DFT results

## Ag3NiBr2F6 (space group C2/m)
r2SCAN+U results
average QTAIM charge of Ag: 0.89 e
average QTAIM charge of Ni: 1.70 e
average QTAIM charge of Br: -0.21 e
average QTAIM charge of F: -0.66 e

## C10H8Br2Fe (space group #4)
r2SCAN+rVV10 results
average QTAIM charge of Fe: 0.84 e
average QTAIM charge of C: -0.14 e
average QTAIM charge of H: 0.09 e
average QTAIM charge of Br: -0.07 e

## FeZn2 (space group #63)
DFT (r2SCAN) results
average QTAIM charge of Fe: 0.09 e
average QTAIM charge of Zn: -0.05 e

## RaSrY4O8 (space group #26)
DFT (r2SCAN) results
average QTAIM charge of Ra: 1.54 e
average QTAIM charge of Sr: 1.58 e
average QTAIM charge of Y: 2.19 e
average QTAIM charge of O: -1.49 e